DFT results

RPBE//rev-vdW-DF2 run on reaction Ru(C2H5)Cp(CO)2* → RuCp(CO)2* + C2H5* on Ru(0001) precovered with 3.8 NH per nm², surface cell area 1.59 nm² (remark: the reactant is unbound in this method, so this means little) finished: activation energy (Ea) relative to the adsorbed reactant state = 0.77 eV
r²SCAN+rVV10//rev-vdW-DF2 run on Mo(110): SiHOC(CH3)(CHC(CH3)(O))* -> SiOC(CH3)(CHC(CH3)(O))* + H* (remark: the same calculation in rev-vdW-DF2 missed its lab check) finished: activation energy (Ea) relative to the adsorbed reactant state = 0.40 eV